Formula  Space group  Method  Magnitude of e²qQ/h at the V site [MHz]  Frequency of the uppermost V NQR line [MHz]  Electric field gradient (EFG) Vzz at fluorine nuclei [×10²¹ V/m²]  Asymmetry parameter η of the F EFG tensor
VThO₄F  C2/m, No. 12  r2SCAN  6.40  1.35  3.08  0.57